Calculated properties

| formula | system | theory | remark | result |
|---|---|---|---|---|
| polar o-HfO$_{2}$ with 3.12% of the cations replaced by Ba and 1.56% of the O sites left vacant as compensation | (111) film at -1% biaxial strain, one quasi-random Hf31BaO63 cell | DFT (PBEsol) | not checked against measurements | lattice constant a 5.226 Å; b lattice parameter 5.002 Å; c lattice parameter 5.048 Å |
| gas-phase dissociation GeCl2(NMe2)2⁻ → GeCl(NMe2)2 + Cl⁻ | - | ωB97M-V//ωB97X-D3(BJ) | not checked against measurements | E$_{diss}$ at 0 K 1.41 eV |